{"compound": "LiCaP", "space_group": "#62", "method": "DFT (r2SCAN)", "theoretical density [g/cm³]": 2.27, "ΔE vs. competing phases [meV atom⁻¹]": -80, "E_coh per atom [eV per atom]": 3.55}
{"compound": "ordered AgIn₀.₅Ga₀.₅O₂", "space_group": "#164", "system": "wavelength: 355, thickness: 2000, diameter: 80, bias: 5, gap: HSE06, bands: semilocal, hole mobility: 23", "method": "HSE06, with r²SCAN's spin-orbit correction", "remark": "with an input set by hand", "theoretical photodiode band gap [eV]": 1.74}
{"compound": "Zn₂TiO₄ (dizinc titanate)", "space_group": "#95", "method": "DD-r²SCANH with spin-orbit coupling", "DD-r²SCANH direct–fundamental gap difference Eg,dir − Eg [eV]": 0.00}
{"compound": "SrSbO₂Cl", "space_group": "#63", "method": "rev-vdW-DF2", "theoretical density [g/cm³]": 4.90, "ΔE vs. competing phases [meV atom⁻¹]": -59}
{"compound": "Sr₃ZnON₂", "space_group": "#123", "method": "perturbation theory (r²SCAN)", "high-frequency dielectric constant ε∞ used in the AMSET calculation": 5.0}
{"compound": "CaGaO(BO3)", "space_group": "Ccc2", "method": "DFT (r2SCAN)", "κL along a at 300 K (BTE, r2SCAN) [W/(m·K)]": 3.31, "κL along b at 300 K (r2SCAN, phonon BTE) [W/(m·K)]": 3.00, "κL along c at 300 K (r2SCAN-BTE) [W/(m·K)]": 4.07, "MFP below which phonons contribute 50% of κ_lat at 300 K (r²SCAN, BTE) [nm]": 40.8, "isotropic average of the lattice thermal conductivity tensor at 300 K without isotopic disorder (phonon Boltzmann equation, r2SCAN meta-GGA) [W/(m·K)]": 3.48, "fractional four-phonon contribution to the inverse lifetime of heat-carrying phonons at 300 K from Boltzmann transport theory at the r2SCAN level [%]": 16.2}
{"compound": "Mn₃TeO₆ (trimanganese tellurate)", "space_group": "#148", "method": "r²SCANh", "highest magnetic moment on any atom [μB]": 4.18, "saturation magnetization [T]": 0.00, "FM stabilisation energy against the most favourable competing order [meV per magnetic atom]": -18}
{"compound": "Sb₄O₅I₂", "space_group": "#14", "method": "r²SCAN+rVV10", "B0 [GPa]": 35}
{"compound": "Cu₃Mg₂SbO₆", "space_group": "#167", "method": "DFT (r2SCAN)", "LTC in the direction of easiest heat flow at 300 K from the phonon Boltzmann equation at the r2SCAN level [W/(m·K)]": 17.67}
{"compound": "MgAuIn", "space_group": "#216", "method": "Ziman's formula (on r²SCAN's electron-phonon coupling, with PBEsol's spin-orbit correction)", "relative increase in electron-phonon resistivity with temperature at 300 K in r²SCAN (spin-orbit correction included, if any) [% per K]": 0.352}
{"compound": "L21 Fe₂CrAl", "method": "r²SCAN+DMFT at 600 K with a fixed double counting", "κel (DMFT, PM phase, T = 600 K) [W/(m·K)]": 8.9}
{"compound": "AlGeO₃", "space_group": "#162", "method": "hybrid DFT (HSE06)", "theoretical minimum direct band gap [eV]": 5.04, "theoretical Eg^SOC [eV]": 5.04}
{"compound": "2H delafossite silver aluminium oxide", "method": "r²SCAN0", "theoretical band gap [eV]": 3.97, "measured": "AgAlO2 (β, cristobalite type): band gap = 2.83 eV"}
{"compound": "Sr₂GaTaO₆ (strontium gallium tantalate)", "space_group": "#87", "method": "PBE0", "magnetic moment [μB/atom]": 0.00}
{"compound": "La5SbTe4", "space_group": "I4/m", "system": "(001) surface", "method": "r²SCAN+rVV10", "work function φ [eV]": 2.87}
{"compound": "wurtzite-derived cadmium germanium nitride", "method": "DFT (r2SCAN)", "κL along a at 300 K (BTE, r2SCAN) [W/(m·K)]": 23.31, "κL along b at 300 K (r2SCAN, phonon BTE) [W/(m·K)]": 27.22, "κL along c at 300 K (r2SCAN-BTE) [W/(m·K)]": 27.40, "MFP below which phonons contribute 50% of κ_lat at 300 K (r²SCAN, BTE) [nm]": 489.0, "isotropic average of the lattice thermal conductivity tensor at 300 K without isotopic disorder (phonon Boltzmann equation, r2SCAN meta-GGA) [W/(m·K)]": 26.85, "fractional four-phonon contribution to the inverse lifetime of heat-carrying phonons at 300 K from Boltzmann transport theory at the r2SCAN level [%]": 4.0}